Calculated properties

DFT (PBEsol) predicts that the band of the bend of OH bonded to Hf and Si (one mode per cell) at the reacting site after the step O-HfCl3* + MeOH → O-HfCl2(OMe)* + HCl (earlier: HfCl4 binds at O-H and loses Cl as HCl) on α-cristobalite SiO₂(101) surface with 4.9 single silanol groups per nm² (slab model with a cell area of 1.6 nm²) (remark: not checked against measurements; the product may have lower forms; rough, from few k-points) has an in-plane infrared intensity Ix + Iy per cell of 120 km/mol.